Q: What does DFT (r2SCAN) give for the (100) surface of La2Cr2CSi2 (space group I4/mmm) (4.0 Å film)?
A: The mean nearest-neighbour (NN) spacing is 2.339 Å, the slab thickness d between the centres of the outermost atoms is 2.759 Å and the separation of the closest pair of atoms is 2.024 Å.

Q: What does DFT (r2SCAN) give for the (100) surface of Be2SnGeP4 (space group I-4) (13.2 Å film)?
A: The mean nearest-neighbour (NN) spacing is 2.220 Å, the slab thickness d between the centres of the outermost atoms is 12.44 Å and the separation of the closest pair of atoms is 2.101 Å.

Task: estimate the DFT-PBEsol result for a (0001)-oriented surface of Co (space group P6/mmm) (t$_{film}$ = 3.2 Å).
Answer: mean nearest-neighbour (NN) spacing 2.201 Å, slab thickness d between the centres of the outermost atoms 2.149 Å and separation of the closest pair of atoms 2.149 Å

Q: What does DFT (r2SCAN) give for a (100)-oriented surface of Ba$_2$Sc$_2$Sb$_2$P (space group I4/mmm) (t$_{film}$ = 4.9 Å)?
A: The mean nearest-neighbour (NN) spacing is 2.871 Å, the slab thickness d between the centres of the outermost atoms is 4.139 Å and the separation of the closest pair of atoms is 2.569 Å.

Task: estimate the DFT (r2SCAN) result for the (100) surface of Rh5Ge2Si (space group Pbam) (10.7 Å film).
Answer: mean nearest-neighbour (NN) spacing 2.417 Å, slab thickness d between the centres of the outermost atoms 9.654 Å and separation of the closest pair of atoms 2.357 Å

Task: estimate the DFT (r2SCAN) result for a (10$\bar{1}$0)-oriented surface of Pt$_3$Cu$_2$ (space group P$\bar{3}$m1) (t$_{film}$ = 4.7 Å).
Answer: mean nearest-neighbour (NN) spacing 2.519 Å, slab thickness d between the centres of the outermost atoms 4.136 Å and separation of the closest pair of atoms 2.482 Å

Q: What does DFT (r2SCAN) give for a (110)-oriented surface of NbMo$_8$ (space group I4/mmm) (t$_{film}$ = 13.3 Å)?
A: The mean nearest-neighbour (NN) spacing is 2.684 Å, the slab thickness d between the centres of the outermost atoms is 11.08 Å and the separation of the closest pair of atoms is 2.656 Å.

Q: What does DFT-PBEsol give for a (10$\bar{1}$0)-oriented surface of Y$_3$CuAl$_3$Ge$_2$ (space group P$\bar{6}$2m) (t$_{film}$ = 12.0 Å)?
A: The mean nearest-neighbour (NN) spacing is 2.685 Å, the slab thickness d between the centres of the outermost atoms is 10.72 Å and the separation of the closest pair of atoms is 2.567 Å.

Task: estimate the HSE06+D3 result for a 2D slab of ZrP$_2$O$_6$F$_2$ (space group P$\bar{3}$m1) (2 ML).
Answer: mean nearest-neighbour (NN) spacing 1.561 Å, vertical distance between the top and bottom atoms 12.42 Å and average interlayer distance d 6.149 Å

Task: estimate the DFT (r2SCAN) result for a (0001)-oriented surface of Sr$_2$PtSn$_6$ (space group P$\bar{3}$m1) (t$_{film}$ = 12.0 Å).
Answer: mean nearest-neighbour (NN) spacing 2.891 Å, slab thickness d between the centres of the outermost atoms 9.470 Å and separation of the closest pair of atoms 2.678 Å

Q: What does DFT (r2SCAN) give for a (110)-oriented surface of MgHf$_2$Ir$_3$ (space group P4/mmm) (t$_{film}$ = 4.4 Å)?
A: The mean nearest-neighbour (NN) spacing is 2.653 Å, the slab thickness d between the centres of the outermost atoms is 2.361 Å and the separation of the closest pair of atoms is 2.601 Å.

Task: estimate the DFT-PBEsol result for a (110)-oriented surface of Mn (space group Pm$\bar{3}$n) (t$_{film}$ = 8.5 Å) (remark: doubtful).
Answer: mean nearest-neighbour (NN) spacing 2.262 Å, slab thickness d between the centres of the outermost atoms 7.852 Å and separation of the closest pair of atoms 2.167 Å

Q: What does DFT (r2SCAN) give for a (10$\bar{1}$0)-oriented surface of Pd$_2$AgZn$_6$ (space group P$\bar{6}$2m) (t$_{film}$ = 6.4 Å)?
A: The mean nearest-neighbour (NN) spacing is 2.599 Å, the slab thickness d between the centres of the outermost atoms is 4.733 Å and the separation of the closest pair of atoms is 2.518 Å.

Task: estimate the DFT (r2SCAN) result for a (100)-oriented surface of Au$_7$CuAl$_2$ (space group I4/mmm) (t$_{film}$ = 6.2 Å).
Answer: mean nearest-neighbour (NN) spacing 2.598 Å, slab thickness d between the centres of the outermost atoms 4.316 Å and separation of the closest pair of atoms 2.532 Å

Q: What does DFT (r2SCAN) give for a (110)-oriented surface of ScAu (space group Pm$\bar{3}$m) (t$_{film}$ = 19.0 Å) (remark: doubtful: the cells may differ in a second way, such as a distortion that only some of them made, so their differences needn't come from the stated change)?
A: The mean nearest-neighbour (NN) spacing is 2.860 Å and the separation of the closest pair of atoms is 2.800 Å.

Task: estimate the DFT (r2SCAN) result for the (010) surface of TiAu9 (space group C2/m) (6.0 Å film).
Answer: mean nearest-neighbour (NN) spacing 2.804 Å, slab thickness d between the centres of the outermost atoms 4.279 Å and separation of the closest pair of atoms 2.709 Å

Q: What does DFT (r2SCAN) give for a (11$\bar{2}$0)-oriented surface of HfZr$_2$NbN$_4$ (space group R$\bar{3}$m) (t$_{film}$ = 8.0 Å)?
A: The mean nearest-neighbour (NN) spacing is 2.151 Å, the slab thickness d between the centres of the outermost atoms is 6.385 Å and the separation of the closest pair of atoms is 2.091 Å.

Task: estimate the hybrid DFT (HSE06) result for the (010) surface of MgCd3S2Te2 (space group Cm) (6.5 Å film).
Answer: mean nearest-neighbour (NN) spacing 2.548 Å, slab thickness d between the centres of the outermost atoms 5.016 Å and separation of the closest pair of atoms 2.379 Å

Task: estimate the DFT (r2SCAN) result for a (110)-oriented surface of WPd$_8$ (space group I4/mmm) (t$_{film}$ = 17.4 Å).
Answer: mean nearest-neighbour (NN) spacing 2.685 Å, slab thickness d between the centres of the outermost atoms 15.52 Å and separation of the closest pair of atoms 2.649 Å

Task: estimate the DFT (r2SCAN) result for a (10$\bar{1}$0)-oriented surface of Pd$_6$SiSb$_2$ (space group P$\bar{6}$2m) (t$_{film}$ = 12.1 Å).
Answer: mean nearest-neighbour (NN) spacing 2.530 Å, slab thickness d between the centres of the outermost atoms 10.20 Å and separation of the closest pair of atoms 2.394 Å

Task: estimate the DFT-PBEsol result for a (010)-oriented surface of AgIn$_2$Te$_3$I (space group Cm) (t$_{film}$ = 8.9 Å).
Answer: mean nearest-neighbour (NN) spacing 2.718 Å, slab thickness d between the centres of the outermost atoms 7.772 Å and separation of the closest pair of atoms 2.614 Å

Q: What does DFT-PBEsol give for the (010) surface of NdSBr (space group P21/c) (10.5 Å film)?
A: The mean nearest-neighbour (NN) spacing is 2.729 Å, the slab thickness d between the centres of the outermost atoms is 9.349 Å and the separation of the closest pair of atoms is 2.554 Å.

Q: What does DFT (r2SCAN) give for the (11-20) surface of SrHfB2C2 (space group #164) (4.4 Å slab)?
A: The mean nearest-neighbour (NN) spacing is 1.960 Å, the slab thickness d between the centres of the outermost atoms is 4.476 Å and the separation of the closest pair of atoms is 1.559 Å.

Task: estimate the DFT (r2SCAN) result for a (001)-oriented surface of IrPd$_8$ (space group I4/mmm) (t$_{film}$ = 5.8 Å).
Answer: mean nearest-neighbour (NN) spacing 2.676 Å, slab thickness d between the centres of the outermost atoms 3.951 Å and separation of the closest pair of atoms 2.651 Å